Simulation summary

[DFT (r2SCAN)] Ca3Ir2As3 (Cmcm), 193Ir Mössbauer spectrum: quadrupole splitting (Ir) = 2.92 mm/s, field gradient Vzz (Ir) = 18.9 ×10²¹ V/m², field gradient's asymmetry (Ir) = 0.10
[DFT (r2SCAN)] ScP3O9 (Cc), at 300 K: four phonon percent of heat carrying phonons scattering = 9, tunnelling percent of conductivity = 22
[r2SCAN with HSE06 band edges] NASICON-type SrZr4(PO4)6, Nb dopant on a Zr site, direct coordinates 0 0 0.36, Wyckoff symbol 6c: transition level above valence band (+1/0) = 4.22 eV, transition level below conduction band (+1/0) = 2.19 eV, transition level above valence band (0/-1) = 5.26 eV, transition level below conduction band (0/-1) = 1.15 eV, transition level above valence band (-1/-2) = 6.20 eV, transition level below conduction band (-1/-2) = 0.21 eV
[hybrid DFT (HSE06)] RhSnS (P21/c), S vacancy (remark: further charges may be stable): transition level above valence band (0/-2) = 0.36 eV, transition level below conduction band (0/-2) = 0.19 eV
[DFT (r2SCAN)] Ba4MgGa3 (Pmm2, orthorhombic): magnetic moment = 0.00 μB/atom
[DFT (r2SCAN)] Ag3BiSe4 (C2/m, monoclinic), neutral Bi-site vacancy, under bismuth-rich conditions (remark: ends as Ag on Bi's site beside a vacancy of Ag): formation energy = 1.83 eV
[r2SCAN+SOC] Mg2SnO4 (P4_122, tetragonal), p-type carriers: highest power factor over relaxation time (600 K) = 21 ×10¹⁰ W/(m K² s), highest power factor over relaxation time (900 K) = 23 ×10¹⁰ W/(m K² s)
[r2SCAN+SOC] CaRhIn4 (Pmma), electrons (remark: The undoped crystal's own electrons and holes change the coefficient by 10 μV/K or more up to 10²¹ per cm³ at 300 K, up to 10²¹ at 600 K and up to 10²¹ at 900 K, and the second set's often at heavier doping and lower temperature too. Those values, of which some even have their sign reversed, hang on the overlap, and on giving electrons and holes the same relaxation time. HSE06 gives these bands no gap): Seebeck coefficient at 300 K (doping 1e+18 per cm³) = 1 μV/K, Seebeck coefficient at 300 K (doping 1e+19 per cm³) = 1 μV/K, Seebeck coefficient at 300 K (doping 1e+20 per cm³) = 2 μV/K